DFT results

- monoclinic zirconium oxide (space group No. 14), Ag at the Zr position (Ag_Zr), charge +2, spin 1/2, about C1 symmetry, nucleus: Zr with 7 O at 2.03 to 2.28 Å, 2.17 Å from the atom with the most spin: r2SCAN on HSE06 geometries (remark: a lower, rearranged state exists; the isotropic part is numerically unsure by about 3 MHz; the isotropic part lacks core polarization; in a test radical the isotropic part was over 25% off the all-electron value) isotropic ⁹¹Zr hyperfine coupling a 10.8 MHz
- ordered Hf0.5Zr0.5O2 (space group No. 7), Mg–C defect pair (Mg_Hf–C_O), polar orthorhombic phase, Hf and Zr in alternate (001) planes, charge +1, spin 1/2, on the O site with 2 Hf and 1 Zr at a mean 2.11 Å, about C1 symmetry, nucleus: Zr with 7 O at 2.10 to 2.30 Å, 2.98 Å from the atom with the most spin: HSE06 (remark: this charge is never the stable one; the isotropic part is numerically unsure by about 3 MHz; the isotropic part lacks core polarization) isotropic ⁹¹Zr hyperfine coupling a -21.3 MHz